{"compound": "Mn4NiPd5Cu2", "space_group": "I4/mmm", "method": "MACE-MPA-0 (machine-learned potential)", "remark": "doubtful: the cell and its end members may not have kept one structure", "energy relative to the composition-weighted average of Mn2Pd3Cu and Mn2Ni3Cu in their P4/mmm forms [meV/atom]": 28.48}